## YZr2N3 [I4/mmm]
r2SCAN, harmonic results
min. optical phonon freq. at Γ (DFT-r2SCAN, neg. if imag.): 177 cm^-1
maximum Γ-point phonon frequency ω$_{max}$ (r²SCAN, no non-analytic term correction): 506 cm^-1
lowest cell-doubling phonon frequency (r2SCAN, negative if imaginary): 104 cm^-1
max. imag. phonon freq. (r2SCAN, listed as negative, 0 if none): 0 cm^-1
maximum phonon energy ħω_max (r²SCAN): 592 cm^-1
mean vibrational frequency from the r²SCAN functional: 318 cm^-1

## tetragonal Co$_{4}$Ge$_{6}$Sc [I-42m, #121]
r2SCAN, harmonic results
min. optical phonon freq. at Γ (DFT-r2SCAN, neg. if imag.): 90 cm^-1
maximum Γ-point phonon frequency ω$_{max}$ (r²SCAN, no non-analytic term correction): 340 cm^-1
lowest cell-doubling phonon frequency (r2SCAN, negative if imaginary): -43 cm^-1
max. imag. phonon freq. (r2SCAN, listed as negative, 0 if none): -43 cm^-1
maximum phonon energy ħω_max (r²SCAN): 342 cm^-1

## orthorhombic Pd$_{3}$Ti$_{2}$ [Cmcm, #63]
r2SCAN, harmonic results
min. optical phonon freq. at Γ (DFT-r2SCAN, neg. if imag.): 70 cm^-1
maximum Γ-point phonon frequency ω$_{max}$ (r²SCAN, no non-analytic term correction): 269 cm^-1
lowest cell-doubling phonon frequency (r2SCAN, negative if imaginary): 37 cm^-1
max. imag. phonon freq. (r2SCAN, listed as negative, 0 if none): 0 cm^-1
maximum phonon energy ħω_max (r²SCAN): 285 cm^-1
mean vibrational frequency from the r²SCAN functional: 154 cm^-1

## triclinic MgMoO$_{4}$ [P-1, #2]
r2SCAN, harmonic results
min. optical phonon freq. at Γ (DFT-r2SCAN, neg. if imag.): 119 cm^-1
maximum Γ-point phonon frequency ω$_{max}$ (r²SCAN, no non-analytic term correction): 905 cm^-1
lowest cell-doubling phonon frequency (r2SCAN, negative if imaginary): 35 cm^-1
max. imag. phonon freq. (r2SCAN, listed as negative, 0 if none): 0 cm^-1
maximum phonon energy ħω_max (r²SCAN): 928 cm^-1
mean vibrational frequency from the r²SCAN functional: 408 cm^-1

## rhombohedral MgO$_{3}$Sn [R3c, #161]
r2SCAN, harmonic results
min. optical phonon freq. at Γ (DFT-r2SCAN, neg. if imag.): 195 cm^-1
maximum Γ-point phonon frequency ω$_{max}$ (r²SCAN, no non-analytic term correction): 699 cm^-1
lowest cell-doubling phonon frequency (r2SCAN, negative if imaginary): 119 cm^-1
max. imag. phonon freq. (r2SCAN, listed as negative, 0 if none): 0 cm^-1
maximum phonon energy ħω_max (r²SCAN): 728 cm^-1
mean vibrational frequency from the r²SCAN functional: 386 cm^-1

## hexagonal N$_{4}$Sc$_{3}$Ta [P6$_{3}$/mmc, #194]
r2SCAN, harmonic results
min. optical phonon freq. at Γ (DFT-r2SCAN, neg. if imag.): 65 cm^-1
maximum Γ-point phonon frequency ω$_{max}$ (r²SCAN, no non-analytic term correction): 677 cm^-1
lowest cell-doubling phonon frequency (r2SCAN, negative if imaginary): 39 cm^-1
max. imag. phonon freq. (r2SCAN, listed as negative, 0 if none): 0 cm^-1
maximum phonon energy ħω_max (r²SCAN): 677 cm^-1
mean vibrational frequency from the r²SCAN functional: 397 cm^-1

## rhombohedral O$_{9}$Sr$_{3}$Y$_{4}$ [R32, #155]
r2SCAN+rVV10, harmonic results
min. optical phonon freq. at Γ (DFT-r2SCAN, neg. if imag.): -54 cm^-1
maximum Γ-point phonon frequency ω$_{max}$ (r²SCAN, no non-analytic term correction): 663 cm^-1
lowest cell-doubling phonon frequency (r2SCAN, negative if imaginary): -55 cm^-1
max. imag. phonon freq. (r2SCAN, listed as negative, 0 if none): -55 cm^-1
maximum phonon energy ħω_max (r²SCAN): 664 cm^-1

## cubic GaLaO$_{3}$
r2SCAN, harmonic results
min. optical phonon freq. at Γ (DFT-r2SCAN, neg. if imag.): 83 cm^-1
maximum Γ-point phonon frequency ω$_{max}$ (r²SCAN, no non-analytic term correction): 655 cm^-1
lowest cell-doubling phonon frequency (r2SCAN, negative if imaginary): -202 cm^-1
max. imag. phonon freq. (r2SCAN, listed as negative, 0 if none): -202 cm^-1
maximum phonon energy ħω_max (r²SCAN): 799 cm^-1